DFT results

Formula; System; Theory; Remark; Result
amorphous-phase Al3Ir; generated by melt quenching; DFT (PBEsol); a learned potential made the glass; "shortest Ir–Ir nearest-neighbor distance 2.80 Å; minimum Ir–Al pair distance r_min 2.36 Å; shortest Al–Al nearest-neighbor distance 2.48 Å"
polar orthorhombic Pca2₁ HfO2 with an O vacancy at the 180° domain wall on (010); Pbca-like wall, tetragonal mode reversed, polar layers in registry, charge state +2, defect at (0.25, 0.25, 0.25) in the nonpolar parent cell, 4-fold coordinated O site, one defect per 53 Å² of wall, wall motion with O passing through the cation plane; r2SCAN+rVV10; "not checked against measurements; uncorrected for its images' field, which can attract the wall"; "barrier to the wall stepping through the defect in the more favourable direction 1.305 eV; energy barrier for the DW to step through the point defect, hard direction of motion 1.331 eV; overall migration barrier of the domain wall past the defect in the easier direction 1.396 eV; overall energy barrier for the domain wall to pass the defect, harder direction 1.396 eV"
CH3C(CH2)(CH3)NH2* → CH3C(CH2)CH3* + NH2* on Cu(111); -; harmonic transition-state theory on optB88-vdW//rev-vdW-DF2; the same calculation in rev-vdW-DF2 missed its lab check on barriers; "log10 of the rate constant of the forward reaction in s⁻¹ at 200 °C 4.0; log10 of the rate constant of the forward reaction in s⁻¹ at 300 °C 5.9; log10 of the rate constant of the forward reaction in s⁻¹ at 400 °C 7.2; base-10 logarithm of the per-site reverse rate constant in s⁻¹ at 300 °C and unit coverages 4.0"
δ-Pd2Al3; -; DFT (PBEsol); not checked against measurements; "Fermi surface area (both spin channels included) 21.6 Å⁻²; vF (Fermi-surface average) 9.86 ×10⁵ m/s; DOS at EF 0.236 states/(eV atom)"